We ran r2SCAN+D3(BJ) on PtTiNb2S8 (P3m1) and found that its unit cell dimension a is 3.425 Å and its cell length c is 22.78 Å.
We ran DFT-r2SCAN on Ca$_4$N$_2$Se (Cmcm) and found that its unit cell dimension a is 3.734 Å, its lattice constant b is 12.24 Å and its cell length c is 12.16 Å.
We ran PET-OMat-S (machine-learned potential) on NiOsY$_2$Si$_2$Ge$_2$ (Pm) and found that its mixing enthalpy with respect to Amm2 Y$_2$OsNiGe$_4$ and Amm2 Y$_2$OsNiSi$_4$ is 2.787 meV atom⁻¹.
We ran PBEsol+D3 on a neutral Te vacancy (next to 3 In) in a sheet of InSbSeTe2 (35-atom cell) and found that its calculated maximum bandgap in the neighbourhood of the Fermi energy is 0.606 eV and its calculated E$_{gap}$ (HOMO-LUMO) is 0.141 eV.